Computed values

Within HSE06@PBE, ordered MgSn$_{0.5}$Ge$_{0.5}$N$_2$ in Pc (uniaxial [001] strain of +1%) is found to have a computed lowest direct band-gap energy E$_{dir}$ of 2.976 eV.